Simulation summary

Within GW (G0W0 from HSE06), Cs2PbF6 in P-3m1 is found to have a calculated electronic band gap of 8.04 eV.